According to r²SCAN+rVV10, a gain peak (mostly the antisymmetric C-H stretch of CH2 bonded to two C) in the infrared difference spectrum (after less before, reacting groups only, field normal to the surface, 20 cm-1 line width) of the step Ru(chd)(CO)3 → Ru(chd)(CO)2* + CO (chd = 1,3-cyclohexadiene) on (101)-oriented alpha-cristobalite SiO2 with 4.9 Q3 Si-OH surface sites per nm² (1.6 nm² per periodic cell) (remark: not checked against measurements; the product may have lower forms) has an increase in infrared intensity per cell (equivalent single line of the same height) of 2.8 km/mol.

According to r²SCAN+rVV10, a gain peak (mostly the Ge-H stretch of GeH bonded to three Ge; the higher in wavenumber of 2 such) in the infrared difference spectrum (after less before, reacting groups only, field normal to the surface, 20 cm-1 line width) of the step H2S(g) → SH* + H* (at two bonded surface atoms (bare Ge and bare Ge)) on otherwise H-covered Ge(110) (1.4 nm² cell) (remark: not checked against measurements; the product may have lower forms) has an increase in infrared intensity per cell (equivalent single line of the same height) of 10 km/mol.

According to r²SCAN+rVV10, a gain peak (mostly the Si-H stretch of SiH2 bonded to two O; the lower in wavenumber of 2 such) in the infrared difference spectrum (after less before, reacting groups only, field normal to the surface, 20 cm-1 line width) of the step O-H* + O-SiH2(NHtBu)* → (O)2SiH2* + tBuNH2 (earlier: SiH2(NHtBu)2 binds at O-H and loses NHtBu as tBuNH2) on amorphous InGaZnO4 surface carrying 6.9 × 10¹⁴ OH/cm² (1.2 nm² per periodic cell) (remark: not checked against measurements; one small patch, and a learned potential made the glass; the product may have lower forms) has an increase in infrared intensity per cell (equivalent single line of the same height) of 14 km/mol.

According to r²SCAN+rVV10, a gain peak (mostly the symmetric B-H stretch of BH2 bonded to two Si) in the infrared difference spectrum (after less before, reacting groups only, field normal to the surface, 20 cm-1 line width) of the step BH3(g) → BH2* + H* (at neighbouring atoms of two dimers in one row (bare Si and bare Si)) on otherwise hydrogen-saturated 2×1 silicon (001) surface (2.4 nm² per periodic cell) (remark: not checked against measurements; the product may have lower forms) has an increase in infrared intensity per cell (equivalent single line of the same height) of 5.3 km/mol.

At the r²SCAN+rVV10 level, a gain peak (mostly the antisymmetric C-H stretch of CH3 bonded to Si) in the infrared difference spectrum (after less before, reacting groups only, field normal to the surface, 20 cm-1 line width) of the step SiMe3Cl → SiMe3* + Cl* on bare monoclinic HfO2(-111) (1.3 nm² cell) (remark: not checked against measurements; the product may have lower forms) shows an increase in infrared intensity per cell (equivalent single line of the same height) of 6.2 km/mol.